Computed values

PBE gives Ta2O5 (Cmmm) (-0.8% uniaxial strain along [100]) a hole conductivity effective mass (directional harmonic mean) of 2.123 m_e.

PBEsol predicts that WMoN2 (Pnnm) (remark: doubtful: the cells may differ in a second way, such as a distortion that only some of them made, so their differences needn't come from the stated change) has a ρ$_{calc}$ of 12.97 g cm⁻³ and a mean nearest-neighbor separation of 2.161 Å.

PBE+U gives orthorhombic Ba$_2$Tb$_2$Cr$_4$O$_{11}$ (Cmmm, orthorhombic) an atomic volume of 13 Å^3/atom.

MACE-MPA-0 (machine-learned potential) predicts that cubic MgTaO$_3$ (Pm$\bar{3}$m, cubic) has an arithmetic mean of the Voigt and Reuss shear moduli of 49.92 GPa, a Young's modulus E in the Hill approximation of 138.6 GPa, a c$_{11}$ of 408.3 GPa, a c$_{12}$ of 105.6 GPa, a c$_{44}$ of 18.34 GPa and a Hill-averaged Poisson ratio of 0.388.